DFT results

Mn diffusion along the Σ17 (410)[001] symmetric tilt grain boundary in fcc Cu
functional: PBEsol
remark: the same calculation in r2SCAN missed its lab check
segregation energy relative to the most stable site in bulk Cu (negative = favourable): -0.40 eV